Pd7Te2 in R-3, (10-11) surface by r²SCAN -> adsorption energy of intact CH<sub>4</sub> (r²SCAN) -0.17 eV
CsLaCdTe3 in Cmcm, Na on Cd's site by the study of a defect (r2SCAN, against HSE06's band edges, with one trapped carrier's self-interaction removed) -> defect formation energy for a midgap Fermi level, minimized over the allowed atomic chemical potentials 0.14 eV, peak position of the acceptor luminescence band 1.37 eV, classical capture barrier 0.69 eV